Calculated properties

formula	symmetry	system	functional	remark	result
(001)-oriented Ta<sub>2</sub>Ru surface	I4/mmm, No. 139	film 19.3 angstroms in thickness	WC	doubtful: it includes the strain energy of another functional's geometry	surface energy σ 3.7 J m-2
Ta2Te3	-	neutral Ta vacancy (11-fold site) in a sheet, 30-atom cell, Ta-rich	MACE-MPA-0 (machine-learned potential)	-	E<sub>f</sub> 1.1 eV